Computed values

We ran HSE06+D3(BJ) on InSbSe (space group Cm) and found that its theoretical widest gap near the Fermi level is 1.507 eV and its theoretical gap between filled and empty levels is 1.507 eV.